Within HSE06@PBE, a neutral Se vacancy in β-InSe [P63/mmc] (32-atom cell) is found to have a calculated highest occupied to lowest unoccupied eigenvalue gap of 0.769 eV.
A Se(P) center (site 4 of 5) in In6P5As [P1] (substitution level 1/10) was studied in DFT (PBEsol), where its calculated highest occupied to lowest unoccupied eigenvalue gap equals 0.000 eV.
stannite copper cadmium germanium selenide [I-42m] was studied in HSE06 hybrid DFT, where its calculated highest occupied to lowest unoccupied eigenvalue gap equals 0.858 eV.
A S(Ge) center (site 1 of 3) in ordered Si0.5Ge0.5 [P3m1] (substitution level 1/12) was studied in DFT (PBE), where its calculated highest occupied to lowest unoccupied eigenvalue gap equals 0.000 eV.
Se substituting for Cl (next to 1 Ag and 5 Li) in Li4AgCl5 [I4/mmm] (10% Se) was studied in PW91, where its calculated highest occupied to lowest unoccupied eigenvalue gap equals 0.000 eV.
A neutral v(Hf) center in ordered Hf0.5Ti0.5O2 [Pmn21] (periodic cell with 24 atoms) was studied in HSE06 hybrid DFT, where its calculated highest occupied to lowest unoccupied eigenvalue gap equals 2.399 eV, its total magnetic moment per cell equals 4 Bohr magnetons and its highest spin moment of any atom equals 0.917 Bohr magnetons.
A Pb(In) center (site 6 of 6) in In6P5Sb [Pm] (substitution level 1/12) was studied in TPSS, where its calculated highest occupied to lowest unoccupied eigenvalue gap equals 0.000 eV.
An In(W) center in ordered W0.5Mo0.5Te2 [P-6m2] (substitution level 1/4) was studied in rev-vdW-DF2, where its calculated highest occupied to lowest unoccupied eigenvalue gap equals 0.000 eV.
A neutral v(Ga) center (next to 1 As and 3 Sb) in Ga3AsSb2 [Cm] (periodic cell with 30 atoms) was studied in WC, where its calculated highest occupied to lowest unoccupied eigenvalue gap equals 0.000 eV.
BiSb3Se3Te3 [Cm] was studied in PBE+D3(BJ), where its calculated highest occupied to lowest unoccupied eigenvalue gap equals 0.155 eV.
A neutral v(N) center in ordered TaNSe0.25S0.75 [I4mm] (periodic cell with 24 atoms) was studied in DFT (PBEsol), where its calculated highest occupied to lowest unoccupied eigenvalue gap equals 0.000 eV.
A neutral In(Ga) center in ordered In0.5Ga0.5As0.5Sb0.5 [P3m1] (periodic cell with 36 atoms) was studied in DFT (PBEsol), where its calculated highest occupied to lowest unoccupied eigenvalue gap equals 0.000 eV.
Within DFT (PBE), a neutral v(Te) center (site 1 of 2) in ordered PbS0.125Se0.375Te0.5 [C2/m] (periodic cell with 32 atoms) is found to have a calculated highest occupied to lowest unoccupied eigenvalue gap of 0.000 eV.
Within r²SCAN+D4, a Rb(Ba) center in BaAgBi [P63/mmc] (substitution level 1/8) is found to have a calculated highest occupied to lowest unoccupied eigenvalue gap of 0.000 eV.
Within DFT (PBE), Cd substituting for Ga in CuAu-ordered InGaSb2 [P-4m2] (12.5% Cd) is found to have a calculated highest occupied to lowest unoccupied eigenvalue gap of 0.000 eV.
A neutral In-on-Sb antisite in In4P2AsSb [Amm2] (32-atom cell) was studied in DFT-LDA, where its calculated highest occupied to lowest unoccupied eigenvalue gap equals 0.000 eV.
A neutral v(Hf) center (site 1 of 3) in HfZrN2O [Cm] (periodic cell with 30 atoms) was studied in HSE06@PBE, where its calculated highest occupied to lowest unoccupied eigenvalue gap equals 1.520 eV.
Within PBE+D3, a N(S) center in ordered GaTe0.25Se0.5S0.25 [P3m1] (substitution level 1/4) is found to have a calculated highest occupied to lowest unoccupied eigenvalue gap of 0.000 eV.
Within rSCAN, a Pb(In) center (site 5 of 5) in ordered InAs0.6Sb0.4 [R3m] (20% Pb doping) is found to have a calculated highest occupied to lowest unoccupied eigenvalue gap of 0.000 eV.
Within DFT (PBE), a Ga(Si) center in olivine-type Mn2SiS4 (substitution level 1/4) (remark: not the ground state) is found to have a calculated highest occupied to lowest unoccupied eigenvalue gap of 0.000 eV.
Pb3Sn2S3Se2 [Cm] was studied in DFT-LDA, where its calculated highest occupied to lowest unoccupied eigenvalue gap equals 0.096 eV.
P substituting for S in a sheet of HfTiS2Se2 (1 in 12) was studied in DFT (PBEsol), where its calculated highest occupied to lowest unoccupied eigenvalue gap equals 0.000 eV.
A neutral Cu(i) center in silicon(IV) oxide [P6322] (periodic cell with 36 atoms) was studied in HSEsol, where its calculated highest occupied to lowest unoccupied eigenvalue gap equals 1.459 eV, its total magnetic moment per cell equals 1 Bohr magnetons and its highest spin moment of any atom equals 0.416 Bohr magnetons.
A Cd(Ga) center in GaVSe4 [I-4] (20% Cd doping) was studied in DFT (PBE), where its calculated highest occupied to lowest unoccupied eigenvalue gap equals 0.000 eV.